DFT results

r²SCAN+rVV10 predicts that ScIn2Zr2Te6 [Cm] (no spin) has an E_form of -0.90 eV per atom.

r²SCAN0 predicts that Sr4Ca11MgO16 [I4/mmm] has an average volume per atom of 14.3 Å3/atom.

r²SCAN predicts that the (100) facet of quadruple perovskite Mn4Cu3CeO12 has a surface energy γ of 1.42 J m-2.

r²SCAN+rVV10 predicts that CrOBr [Pmmn] has an E_form of -1.80 eV per atom.

r²SCAN predicts that AgAsO3 [P-1] has a computed E_gap of 0.81 eV.

r²SCAN+rVV10 predicts that fcc Mg has an E_form of 0.02 eV per atom.

r²SCAN+rVV10 gives orthorhombic SiS2 [Ibam] an incompressibility of 17 GPa.

r²SCAN gives Li_i in Ir2InO6 [P2_1/m] (remark: may include the filling of a band) a binding energy for single-Li insertion of 2.62 eV and an insertion voltage V_ins (one Li atom added) of 2.62 V.

r²SCAN gives ZrPbO4 [P2/c] a self-trapping energy of the electron polaron of 0.22 eV, an electron polaron level below the CBM of 1.18 eV and an EST (electron localised on a metal or metalloid) of 0.22 eV.

a search for surface states (r²SCAN) gives GaV3O9 [C2/c] (remark: a learned potential puts a cut that couldn't be used 0.09 J/m² lower) a computed extension of empty surface states into the gap from the conduction band edge of 0.10 eV, a computed energy by which filled surface states extend into the bandgap of 0.25 eV and a computed portion of the bandgap spanned by surface states of 0.35 eV.

r²SCAN+U predicts that MnSn2O6 [P42/mnm] has a modulus of rigidity (G) of 107 GPa and a modulus of elasticity in tension of 275 GPa.

r²SCAN gives tetragonal inverse spinel Zn2GeO4 a modulus of rigidity (G) of 78 GPa and a modulus of elasticity in tension of 205 GPa.

HSEsol predicts that Ag16In15SbSe16S16 [C2] has an average volume per atom of 25.5 Å3/atom.

r²SCAN+U predicts that PdV2O6 [P-1] has a net magnetization of 0.00 μB/atom.

G0W0 from r²SCAN, with the vacuum from r²SCAN gives the (100) facet of Ti2PbBaO6 [Amm2] (remark: from the mean of two faces 2.4 eV apart) an ionization energy (G0W0) of 5.71 eV and a G0W0 electron affinity of 2.07 eV.

r²SCANh gives Zn8ScIn8Al7O32 [Fmm2] an average volume per atom of 11.6 Å3/atom.